Simulation summary

Q: What does PBE+D2 give for Al8 C4 O1 S3 in R3m (remark: doubtful: it includes the strain energy of another functional's geometry)?
A: The energy of mixing from Al2CO and Al2CS in the R3m structure is 8.905 meV/atom.

Task: estimate the GGA-PBEsol result for Al4 C2 O1 S1 in Pm.
Answer: energy of mixing from Al2CO and Al2CS in the R3m structure 22.83 meV/atom